Calculations on the gas-phase oxidative addition Ru(C6H6) + CH4 → RuH(C6H6)(CH3) with ωB97M-V//ωB97X-D3(BJ) (ωB97X-V for some structures) (remark: this method missed its lab check on activation energies; spin-contaminated; a lower saddle may exist; a far lower saddle may exist) yield a transition-state enthalpy at 298 K (relative to the separated reactants, singlet path, step 1 of 2) of 8.2 kJ/mol.
Calculations on the reaction Ti(N(CH3)2)4(g) + SiH2Cl2(g) → Ti(N(CH3)2)3(SiHCl2)(g) + HN(CH3)2(g) with PW6B95-D3(BJ)//ωB97X-D3(BJ) (remark: not checked against measurements; part of the path wasn't followed, so the barrier may be higher) yield a transition-state enthalpy at 298 K (relative to the separated reactants, singlet path, step 1 of 2) of 55.7 kJ/mol.
Calculations on the gas-phase formation of B(CH2CH3)2(CH3) and Zn(C2H5)(CH3) from B(CH2CH3)(CH3)2 and Zn(C2H5)2 via ligand exchange with r2SCAN-D4//ωB97X-D3(BJ) (remark: not checked against measurements) yield a transition-state enthalpy at 298 K (relative to the separated reactants, singlet path, step 2 of 2) of 2.4 kJ/mol.
Calculations on the gas-phase reaction RhF6 + HCl → RhClF5 + HF with r2SCAN-D4//ωB97X-D3(BJ) (remark: the same calculation in ωB97M-V missed its lab check on activation energies; DFT didn't confirm the whole path) yield a transition-state enthalpy at 298 K (relative to the separated reactants, quartet path, step 2 of 2) of 57.2 kJ/mol.
Calculations on the gas-phase ligand exchange Ti(CH3)Br3 + Al(CH3)3 → Ti(CH3)2Br2 + Al(CH3)2Br with PBE0-D3(BJ)//ωB97X-D3(BJ) (remark: not checked against measurements; a lower saddle may exist) yield a transition-state enthalpy at 298 K (relative to the separated reactants, singlet path, step 2 of 2) of -6.5 kJ/mol.
With PBE0-D3(BJ)//ωB97X-D3(BJ), we obtain for the gas-phase ligand exchange Rh(CH2CHCH2)3 + Al(N(CH3)2)3 → Rh(CH2CHCH2)2(N(CH3)2) + Al(CH2CHCH2)(N(CH3)2)2 (remark: not checked against measurements) a transition-state enthalpy at 298 K (relative to the separated reactants, singlet path, step 1 of 2) of 51.5 kJ/mol.
With PW6B95-D3(BJ)//ωB97X-D3(BJ), we obtain for the gas-phase protolysis Rh(hfac)(CO)2 + N2H4 → Rh(NH2NH)(CO)2 + Hhfac (Hhfac: hexafluoroacetylacetone (enol), hfac: hexafluoroacetylacetonate) (remark: the same calculation in ωB97M-V missed its lab check on activation energies; DFT didn't confirm the whole path) a transition-state enthalpy at 298 K (relative to the separated reactants, singlet path, step 1 of 2) of 20.9 kJ/mol.
Calculations on the gas-phase abstraction HfI4 + SiCl3 → HfI3 + SiCl3I with PBE0-D3(BJ)//ωB97X-D3(BJ) (remark: the same calculation in ωB97M-V missed its lab check on activation energies; the saddle lies below the separated products; part of the path wasn't followed, so the barrier may be higher; strong spin-orbit coupling is left out) yield a transition-state enthalpy at 298 K (relative to the separated reactants, doublet path) of 8.9 kJ/mol.
With PW6B95-D3(BJ)//ωB97X-D3(BJ), we obtain for the gas-phase formation of TaClI4 and BCl2I from TaI5 and BCl3 via ligand exchange (remark: not checked against measurements) a transition-state enthalpy at 298 K (relative to the separated reactants, singlet path, step 1 of 2) of -3.2 kJ/mol.
Calculations on the gas-phase ligand exchange Co(acac)2 + AlH(CH3)2 → CoH(acac) + Al(acac)(CH3)2 (acac: acetylacetonate) with ωB97M-V//ωB97X-D3(BJ) (remark: not checked against measurements) yield a transition-state enthalpy at 298 K (relative to the separated reactants, quartet path, step 2 of 2) of -101.6 kJ/mol.
With PW6B95-D3(BJ)//ωB97X-D3(BJ), we obtain for the gas-phase ligand exchange MoH2(EtCp)2 + AlH3 → MoH3(EtCp) + AlH2(EtCp) (remark: not checked against measurements) a transition-state enthalpy at 298 K (relative to the separated reactants, singlet path, step 2 of 2) of 10.2 kJ/mol.
Calculations on the gas-phase ligand exchange Ni(Me-amd)2 + SiH2Cl2 → Ni(Me-amd)Cl + SiH2ClN(C(CH3)(NCH3))(CH3) (Me-amd: N,N'-dimethylacetamidinate) with PW6B95-D3(BJ)//ωB97X-D3(BJ) (remark: not checked against measurements; the saddle lies below the separated products; spin-contaminated; part of the path wasn't followed, so the barrier may be higher) yield a transition-state enthalpy at 298 K (relative to the separated reactants, singlet path) of -27.3 kJ/mol.
With PW6B95-D3(BJ)//ωB97X-D3(BJ), we obtain for the bimolecular gas-phase insertion step GeH2 + AlCl3 → Al(GeH2Cl)Cl2 (remark: the same calculation in ωB97M-V missed its lab check on activation energies) a transition-state enthalpy at 298 K (relative to the separated reactants, singlet path, step 2 of 2) of -104.5 kJ/mol.
Calculations on the gas-phase protolysis Ru(CH3)Cp(CO)2 + HCOOH → Ru(HCOO)Cp(CO)2 + CH4 with PBE0-D3(BJ)//ωB97X-D3(BJ) (remark: the same calculation in ωB97M-V missed its lab check on activation energies; one step's saddle wasn't found in DFT) yield a transition-state enthalpy at 298 K (relative to the separated reactants, singlet path, step 1 of 2) of 104.8 kJ/mol.
Calculations on the gas-phase formation of RuCl3I and AlClI2 from RuCl4 and AlI3 via ligand exchange with CCSD(T)//ωB97X-D3(BJ) (remark: not checked against measurements; a ground state's spin is unsure; its basis overbinds saddles with such heavy atoms, so the barrier is probably too low) yield a transition-state enthalpy at 298 K (relative to the separated reactants, singlet path, step 2 of 2) of -94.2 kJ/mol.
Calculations on the gas-phase formation of MoH2(O)2 and AlH2Br from MoH(O)2Br and AlH3 via ligand exchange with PBE0-D3(BJ)//ωB97X-D3(BJ) (remark: not checked against measurements) yield a transition-state enthalpy at 298 K (relative to the separated reactants, singlet path, step 2 of 2) of -130.9 kJ/mol.
Calculations on the gas-phase ligand exchange between Ir(hfac)(CO)2 and AlCl3 yielding IrCl(CO)2 and Al(hfac)Cl2 (hfac: hexafluoroacetylacetonate) with PBE0-D3(BJ)//ωB97X-D3(BJ) (remark: not checked against measurements) yield a transition-state enthalpy at 298 K (relative to the separated reactants, singlet path, step 2 of 2) of -63.1 kJ/mol.
Calculations on the gas-phase ligand exchange Ti(CH3)CpCl2 + Al(CH3)3 → Ti(CH3)2CpCl + Al(CH3)2Cl with PBE0-D3(BJ)//ωB97X-D3(BJ) (remark: not checked against measurements) yield a transition-state enthalpy at 298 K (relative to the separated reactants, singlet path, step 1 of 2) of -26.6 kJ/mol.
Calculations on the gas-phase formation of W(C2H5)(CH3)5 and Zn(C2H5)(CH3) from W(CH3)6 and Zn(C2H5)2 via ligand exchange with PW6B95-D3(BJ)//ωB97X-D3(BJ) (remark: not checked against measurements) yield a transition-state enthalpy at 298 K (relative to the separated reactants, singlet path, step 1 of 2) of -2.0 kJ/mol.
Calculations on the gas-phase metathesis reaction Mo(N(CH3)2)4 + AlH3 ⟶ MoH(N(CH3)2)3 + AlH2(N(CH3)2) with PW6B95-D3(BJ)//ωB97X-D3(BJ) (remark: not checked against measurements) yield a transition-state enthalpy at 298 K (relative to the separated reactants, singlet path, step 2 of 2) of -118.5 kJ/mol.
Calculations on the gas-phase formation of SnBrCl and BBr2Cl from SnCl2 and BBr3 via ligand exchange with PW6B95-D3(BJ)//ωB97X-D3(BJ) (remark: not checked against measurements) yield a transition-state enthalpy at 298 K (relative to the separated reactants, singlet path, step 2 of 2) of -33.6 kJ/mol.
Calculations on the gas-phase formation of SnBrCl3 and BBr2Cl from SnCl4 and BBr3 via ligand exchange with PBE0-D3(BJ)//ωB97X-D3(BJ) (remark: not checked against measurements; part of the path wasn't followed, so the barrier may be higher) yield a transition-state enthalpy at 298 K (relative to the separated reactants, singlet path) of 36.3 kJ/mol.
With PBE0-D3(BJ)//ωB97X-D3(BJ), we obtain for the gas-phase ligand exchange PtF6 + SiH3N(CH3)2 → Pt(N(CH3)2)F5 + SiH3F (remark: not checked against measurements; one step's saddle wasn't found in DFT; strong spin-orbit coupling is left out) a transition-state enthalpy at 298 K (relative to the separated reactants, triplet path, step 2 of 2) of -193.0 kJ/mol.
Calculations on the gas-phase formation of MoBr3Cl and BBrCl2 from MoBr4 and BCl3 via ligand exchange with PW6B95-D3(BJ)//ωB97X-D3(BJ) (remark: not checked against measurements; one step's saddle wasn't found in DFT) yield a transition-state enthalpy at 298 K (relative to the separated reactants, triplet path, step 2 of 2) of 20.1 kJ/mol.
Calculations on the gas-phase reaction Ru(C2H5)Cp(CO)2 + Si(NH2)4 → Ru(C2H5)(NH2)(CO)2 + Si(NH2)3(cyclo[CHCHCHCHCH]) (second reactant: a molecular model of an amino group; surface modeled: silicon nitride) with r2SCAN-D4//ωB97X-D3(BJ) (remark: not checked against measurements; another of the model's groups binds in the highest saddle, which may lie too low) yield a transition-state enthalpy at 298 K (relative to the separated reactants, singlet path, step 2 of 2) of 134.5 kJ/mol.